Calculated properties

Ni2Ge3O8 (C2/m, no. 12), (100) slab, 4.7 Å thick
functional: r2SCAN+rVV10
remark: doubtful: it includes the strain energy of another functional's geometry
surface energy γ: 0.8 J/m2

La3In2Ge (P-3m1), (10-10) surface, 4.7 Å film
functional: AM05
remark: doubtful: it includes the strain energy of another functional's geometry
surface energy γ: 1.0 J/m2

Mo2W2Ta3 (P-1, no. 2), (010) slab, 11.9 Å thick
functional: PET-MAD-S 1.6 (machine-learned potential)
remark: doubtful: a label or description may not fit the structure that was computed
surface energy γ: 3.4 J/m2

MnScCsBr6 (P312, no. 149), (11-20) slab, 3.4 Å thick
functional: r2SCAN
surface energy γ: 0.1 J/m2

InAgMg2S4 (Cm, no. 8), (010) slab, 10.1 Å thick
functional: AM05
remark: doubtful: it includes the strain energy of another functional's geometry
surface energy γ: 0.5 J/m2

CdSb2 (P-3m1, no. 164), (0001) slab, 5.5 Å thick
functional: r2SCAN
surface energy γ: 0.8 J/m2

AlPt2Mg (P4/mmm, no. 123), (110) slab, 4.1 Å thick
functional: optB88-vdW
remark: doubtful: it includes the strain energy of another functional's geometry
surface energy γ: 1.6 J/m2

HgBaAsF (P4/nmm, no. 129), (100) slab, 4.4 Å thick
functional: r2SCAN
surface energy γ: 0.5 J/m2

SnPd6La2 (P-3m1, no. 164), (10-11) slab, 7.7 Å thick
functional: TM
remark: doubtful: it includes the strain energy of another functional's geometry
surface energy γ: 1.3 J/m2

Ga3InAsSb3 (Cm, no. 8), (010) slab, 8.3 Å thick
functional: PET-MAD-S 1.6 (machine-learned potential)
surface energy γ: 0.4 J/m2

PdIn2 (Fddd), (010) surface, 12.3 Å film
functional: PBEsol
surface energy γ: 0.9 J/m2

AlAg (P63/m, no. 176), (0001) slab, 9.4 Å thick
functional: EAM (force field)
surface energy γ: 0.9 J/m2

Ga2In3PSb4 (Imm2, no. 44), (100) slab, 4.4 Å thick
functional: PET-OMAD-S (machine-learned potential)
surface energy γ: 0.4 J/m2

AuBa2P (R-3m, no. 166), (11-20) slab, 9.3 Å thick
functional: r2SCAN
surface energy γ: 0.6 J/m2

Cs2TeCl4Br2 (I4/mmm, no. 139), (101) slab, 12.2 Å thick
functional: WC
remark: doubtful: it includes the strain energy of another functional's geometry
surface energy γ: 0.0 J/m2

PdCo2Fe3 (P4/mmm, no. 123), (110) slab, 7.7 Å thick
functional: PBEsol
surface energy γ: 2.5 J/m2